{"formula": "amorphous MoO3 with an OH density of 4.1 nm⁻², as a model of native Mo oxide", "case": "reaction Mo(C6H6)2 → Mo(C6H6)* + C6H6, 1.46 nm² supercell, gas pressure 10 Pa", "xc": "transition-state theory on optB88-vdW//r2SCAN+rVV10", "remark": "r2SCAN+rVV10 missed its lab check on sticking probabilities; a higher saddle may lie on the way; a lower path may exist; a structure isn't fully relaxed; from a constrained structure, not a true saddle; its electronic state is in doubt; one patch of a glass that a learned potential made; other bonds change too; the path was followed in a higher electronic state; with estimated vibrations", "log10 of the net rate per site in s⁻¹, ignoring competing reactions (150 °C)": 3.0, "log10 of the net rate per site in s⁻¹, ignoring competing reactions (250 °C)": 4.1, "log10 of the net rate per site in s⁻¹, ignoring competing reactions (350 °C)": 4.1, "log10 of the net rate per site in s⁻¹, ignoring competing reactions (450 °C)": 4.1}
{"formula": "amorphous SiO2 with 4.1 OH/nm²", "case": "tetrakis(dimethylamido)hafnium adsorbed on a full inhibitor layer of octylphosphonic acid (bound by OctPO3H2 + OH* → PC8H18O3* + H2O; 4.1 per nm²), surface cell area 1.45 nm²", "xc": "transition-state theory on rev-vdW-DF2//r2SCAN+rVV10", "remark": "not checked against measurements; one patch of a glass that a learned potential made; the slab has a lower form; with estimated vibrations", "log10 of the rate constant of molecular desorption in s⁻¹ (150 °C)": 12.4}